According to r²SCAN+rVV10, a Cr-for-Ti substitution in rock salt TiN (1/16 substitution) has a D(E) averaged from about 0.4 eV below to about 0.4 eV above EF of 0.394 states/eV per atom, a spin polarization around the Fermi energy of 2.34 % and a largest atomic spin magnetic moment of 2.333 μB. According to r²SCAN+SOC, a Ta-for-Nb substitution in rhombohedral Zr₃NbC₂N₂ (R-3m, No. 166) (1/4 substitution) has a D(E) averaged from about 0.4 eV below to about 0.4 eV above EF of 0.298 states/eV per atom.